- gas-phase reaction PMe2(hmds) → PMe2 + hmds, hmds: bis(trimethylsilyl)amido: CCSD(T)//PBE0-D3(BJ) (remark: not checked against measurements) BDE at 298 K 342.7 kJ mol⁻¹
- monoclinic Nb6C5, after r2SCAN structural relaxation, unit cell with c < a < b: r2SCAN + SOC + Boltzmann transport with a constant relaxation time (remark: the same calculation in r2SCAN missed its lab check on Hall coefficients for a constant mean free path) orientationally averaged weak-field ordinary Hall coefficient at 295 K -1.74 ×10⁻¹⁰ m³/C
- electron-impact ion-pair formation from gas-phase Ir(CO)(PH3) producing Ir(CO)⁻ and PH3⁺: r2SCAN-D4//ωB97X-D3(BJ) (remark: not checked against measurements; includes a large, rough spin-orbit shift) minimum energy thermochemically required for the reaction at 0 K 10.24 eV
- gas-phase reaction BH2(NiPr2) → BH3 + iPrN=CMe2: transition-state theory on CCSD(T)//PBE0-D3(BJ) (remark: not checked against measurements; the saddle lies below the separated products) log10[k∞(200 °C)/s⁻¹] -8.0, log10[k∞(300 °C)/s⁻¹] -4.2, log10[k∞(400 °C)/s⁻¹] -1.5
- α-In2Se3-structured Ga2S3 single layer, in a form that is polar, but stacked as AbBaC, on the polar form's lattice: r²SCAN (remark: not checked against measurements) E − E_polar 5.07 meV per 5-atom cell
- Sn-doped m-HfO2 (P21/c), 12.5 cat% Sn, fully relaxed Hf28Sn4O64 supercell, one special quasi-random structure: HSE (remark: not checked against measurements) calculated band gap (counting any defect levels) 5.27 eV
- N segregated at the Σ9 (114)[1-10] symmetric tilt grain boundary in fcc Cu, one solute per 1.08 nm² of boundary area: GGA-PBEsol (remark: only its sign in r2SCAN was checked against measurements; the fracture surfaces are metastable) Rice-Wang embrittlement energy per solute atom, signed negative for embrittlers and positive for cohesion enhancers, solute not redistributed after cleavage -0.32 eV
- CF2 on θ = 0.25 ML O (hcp hollows, 2×2) on Ru(0001), molecularly adsorbed at 0.99 per nm²: r2SCAN+rVV10 (remark: a lower site may have been missed; at best metastable, as a reacted form is lower in r2SCAN+rVV10) Bader charge on the adsorbate (net, positive for electron loss) -0.44 e, adsorbate-induced work function change 0.21 eV
- BEt3 adsorbed on α-cristobalite SiO2(101) with 4.9 single silanols per nm², molecularly adsorbed at 0.61 per nm²: HSE06-D3//r2SCAN+rVV10 (remark: the same calculation in r2SCAN+rVV10 missed its lab check) adsorption energy E_ads (negative = exothermic) -0.56 eV
- attack of HF2⁻, accompanied by NH4⁺, that cleaves the Si–O bond of Si(OH)F2-OSiH3 (a molecular model of SiO2) in water, 3 extra explicit H2O, [preassociated etchant] = 1 M, associative mechanism: ωB97M-V/SMD//B3LYP-D4 (remark: this method missed its lab check) gas-phase electronic component of the free-energy barrier at 25 °C 88.3 kJ mol⁻¹, continuum solvation contribution to ΔG‡ at 25 °C -56.2 kJ mol⁻¹, zero-point energy contribution to the Gibbs free energy of activation at 25 °C 0.3 kJ mol⁻¹, thermal enthalpy contribution to the Gibbs free energy of activation at 25 °C -3.3 kJ mol⁻¹, −TΔS contribution to ΔG‡ at 25 °C 9.1 kJ mol⁻¹
- gaseous HCNH, name: iminomethyl radical: r2SCAN-D4//ωB97X-D3(BJ) adiabatic ionization energy 7.31 eV
- Ti-O bond breaking by acid hydrolysis (H3O⁺, aqueous) in the Ti(OH)2F-OTi(OH)3 cluster model of TiO2, 1 M etchant, +3 explicit H2O, hydrolytic cleavage: ωB97M-V/SMD//B3LYP-D4 (remark: this method missed its lab check; includes the metal's uptake of water; the metal may hold too few waters; forms with a further bridge, which can be much lower, were left out) complexation free energy at 25 °C (reactant complex minus separated reactants) 0.1 kJ mol⁻¹, ΔGTS relative to the free reactants for Ti–O bond scission at 25 °C 32.9 kJ mol⁻¹, G(product complex) − G(separated reactants) at 25 °C 27.0 kJ mol⁻¹
- Si, technetium interstitial, charge -1, spin 1, about Td symmetry, nucleus: Si with 4 Si at 2.35 to 2.36 Å, 5.93 Å from the atom with the most spin, mean of 12 alike: HSE (remark: sensitive to the k-mesh; the isotropic part lacks core polarization) isotropic part of the ²⁹Si hyperfine tensor -5.56 MHz, axial component b of the ²⁹Si hyperfine tensor (A∥ = a + 2b) -0.34 MHz
- the gas-phase ligand exchange MoCl4 + Al(N(CH3)2)3 → Mo(N(CH3)2)Cl3 + Al(N(CH3)2)2Cl: PBE0-D3(BJ)//ωB97X-D3(BJ) (remark: not checked against measurements) molar reaction enthalpy ΔrH at T = 298 K -73.2 kJ mol⁻¹
- unimolecular decomposition of IrF2Cl2(g) to IrFCl2(g) and F(g): r2SCAN-D4//ωB97X-D3(BJ) (remark: not checked against measurements) BDE at 0 K 3.81 eV
- beta-Ga2O3, arsenic dopant on an oxygen site, charge 0, spin 1/2, on the O site with 3 Ga at a mean 1.91 Å, about Cs symmetry, nucleus: Ga with 5 O at 1.94 to 2.17 Å and 1 As at 2.34 Å, 2.34 Å from the atom with the most spin, mean of 2 alike: HSE (remark: this charge is never the stable one; the isotropic part lacks core polarization) ⁶⁹Ga A-tensor eigenvalue of least magnitude 72.7 MHz, intermediate-magnitude principal value of the ⁶⁹Ga hyperfine tensor 73.7 MHz, ⁶⁹Ga principal hyperfine coupling constant (largest in magnitude) 95.3 MHz
- reaction CN* → C* + N* on N-terminated ε-TaN(10-11): harmonic transition-state theory on r2SCAN+rVV10//rev-vdW-DF2 (remark: the same calculation in rev-vdW-DF2 missed its lab check on barriers) log₁₀ of the forward rate constant kf (s⁻¹) at 200 °C -10.8, log₁₀ of the forward rate constant kf (s⁻¹) at 300 °C -6.6, log₁₀ of the forward rate constant kf (s⁻¹) at 400 °C -3.7, log10 of the backward rate constant in site⁻¹ s⁻¹ at 300 °C and unit coverages -5.5
- a shorted capacitor of wurtzite Al0.67Sc0.33N (0001) between Al(111) electrodes, 8 cation planes thick, ordered alloy with zigzag chains of the rarer cation, fcc Al strained to fit the film, abrupt single-domain model, with 1/3 N removed and 1/3 O added for each outermost cation at its top interface, polarized toward the top interface: r2SCAN+rVV10 (remark: not checked against measurements; an electrode reconstructed) through-thickness electric field in the film (positive along P, negative against it) -2.8 MV/cm
- gas-phase electron-impact dissociative ionization SOF4 + e⁻ → O⁺ + SF4 + 2e⁻: ωB97M-V//ωB97X-D3(BJ) (remark: not checked against measurements) minimum energy thermochemically required for the reaction at 0 K 17.38 eV
- Si dangling bond (two Si and one O back bonds) near the interface of HfO2 on Si(001) with a SiO2 interlayer, 0.5 Å into the Si from interface 4, the lower (001) face of Si against SiO2, total charge 0, reaction: Si• + H2 → Si-H + H: HISS + transition-state theory with a kT/h prefactor (remark: one path at one site in one model; the released atom ends up bonded, not free; the same calculation in HSE06 missed its lab check) log10(kf/s⁻¹) with zero-point energy correction at 125 °C 2.0, log10(kf/s⁻¹) with zero-point energy correction at 400 °C 6.7
- gaseous MoCpCl(CO)2⁺, doublet, cation of: dicarbonylchloro(cyclopentadienyl)molybdenum: ωB97X-D3(BJ) minimum C–Mo–Cp angle 112 degrees, ∠(C–Mo–Cp)_max 113 degrees, θ(Cl-Mo-Cp) 133 degrees
- baddeleyite-type HfO2, sulfur dopant on an oxygen site, O site with 3 Hf ligands, mean bond length 2.08 Å, net spin moment 0 μB when the charge is +8 and 1 μB when it is +7: HISS (remark: it has rearranged away from the named sites; the same atoms are lower as another defect; one charge is never the lowest (negative U); an unsure charge correction; this method missed its lab check) (8+/7+) thermodynamic transition level above the valence band edge 1.94 eV, (8+/7+) thermodynamic transition level below the conduction band edge 4.64 eV
- monoclinic ZrO2 [P21/c], Ti migration by the interstitial mechanism, path: the lowest for long-range travel along one line, charge +2: GGA-PBEsol (remark: a change of spin could lower the barrier; not checked against measurements) lowest eigenvalue of the saddle-point elastic dipole tensor relative to the orientation-averaged ground state (positive for lattice expansion) 0.9 eV, second-largest eigenvalue of the migration dipole tensor P_sad − ⟨Pgs⟩, ground state averaged over its orientations, positive sign for dilation 11.6 eV, ΔP_max, largest principal elastic dipole of the transition state after subtracting the orientation-averaged ground-state dipole (positive for dilatation of the crystal) 25.1 eV
- reaction H2* → 2 H* on Al/Ni-terminated NiAl(110) precovered with 8.5 Cl per nm², 0.94 nm² surface supercell: rev-vdW-DF2 (remark: not checked against measurements) reaction energy with each species adsorbed separately 0.53 eV